First-principles data

AsSe2 in P-1 by r2SCAN+rVV10 => formation energy per atom -0.08 eV atom⁻¹
Ti3GaO6 in P1 by r2SCAN+U => formation energy per atom -2.91 eV atom⁻¹
MnTa2Mg in P4/nmm by DFT (r2SCAN) => formation energy per atom -0.02 eV atom⁻¹
MoHfO5 in P-1 by r2SCAN+rVV10 => formation energy per atom -2.82 eV atom⁻¹
Hf2CoLaN4 in C2/m by DFT (r2SCAN) => formation energy per atom -1.35 eV atom⁻¹
Cu3Ru3Ti4 in Pmma by DFT (r2SCAN) => formation energy per atom -0.49 eV atom⁻¹
VSr2O4F in Pbca by DFT (r2SCAN) => formation energy per atom -3.30 eV atom⁻¹
CdAs2 in I4122 by r2SCAN+rVV10 => formation energy per atom -0.13 eV atom⁻¹; vs lab value: formation enthalpy -18 kJ/mol
BiInCs2 in I41cd by r2SCAN+rVV10 => formation energy per atom -0.43 eV atom⁻¹
GeW2S6 in P-1 by r2SCAN+rVV10 => formation energy per atom -0.71 eV atom⁻¹
Nb6Ga4H in Pm by DFT (r2SCAN) => formation energy per atom -0.46 eV atom⁻¹
CdCa2O3 in I4/mmm by r2SCAN+rVV10 => formation energy per atom -2.64 eV atom⁻¹
Ti2RuO6 in Pmn21 by r2SCANh => formation energy per atom -2.62 eV atom⁻¹
LaCmAu2 in Pmmn by DFT (r2SCAN) => formation energy per atom -0.85 eV atom⁻¹
SbTe2 in C2/m, non-spin-polarized by r2SCAN+rVV10 => formation energy per atom -0.04 eV atom⁻¹
Ni2GeTe5 in P3m1 by r2SCAN+rVV10 => formation energy per atom -0.18 eV atom⁻¹
WTi3N6 in R-3m by DFT (r2SCAN) => formation energy per atom -1.00 eV atom⁻¹
BiSbSe3 in R3m by r2SCAN+rVV10 => formation energy per atom -0.35 eV atom⁻¹
MoMn2Si in Fm-3m by DFT (PBEsol) => formation energy per atom -0.31 eV atom⁻¹
RhCo3Si2 in P4/mmm by DFT (r2SCAN) => formation energy per atom -0.30 eV atom⁻¹
ZnRhY in Pnma by DFT (r2SCAN) => formation energy per atom -0.75 eV atom⁻¹
Ba2Ti2Te5 in P21/m by DFT (r2SCAN) => formation energy per atom -1.31 eV atom⁻¹
ordered W0.5Mo0.5 in Cmmm by DFT (r2SCAN) => formation energy per atom 0.00 eV atom⁻¹
TiSnO2 in R-3m by r2SCAN+U+rVV10 => formation energy per atom -2.28 eV atom⁻¹